First-principles data

We ran r²SCAN on Li7B8C8 [P-3m1] and found that its formation energy is -0.37 eV per atom.

When K2HgTiO4 [Pnma] is calculated with HSE06+D3, the formation energy is -1.89 eV per atom.

When Ca2OCl2 [C2/c] is calculated with r²SCAN, the formation energy is -2.92 eV per atom.

When ThAsH [P6_3/mmc] is calculated with r²SCAN, the formation energy is -1.30 eV per atom.

We ran r2SCAN+U on iron platinum tantalum oxide (FePt2TaO8) [Immm] and found that its formation energy is -1.64 eV per atom.

We ran r2SCANh on Ca3HgTi4O12 [P42mc] and found that its formation energy is -3.13 eV per atom.

When potassium lead antimonide (KPbSb) [Pnma] is calculated with r²SCAN, the formation energy is -0.40 eV per atom.

We ran r²SCAN on alpha-copper indium diselenide and found that its formation energy is -0.56 eV per atom. As measured, it has a formation enthalpy of -200 kJ/mol.

When BeSiS3 [I-42d] is calculated with r²SCAN, the formation energy is -0.89 eV per atom.

We ran r²SCAN on Ta2Zr3Hf2ZnO16 [P2_1] and found that its formation energy is -3.35 eV per atom.

We ran r2SCAN+D4 on 1T-silicon ditelluride [P-3m1] and found that its formation energy is 0.04 eV per atom.

When KZnCrO4F [Pna21] is calculated with r²SCAN, the formation energy is -2.11 eV per atom.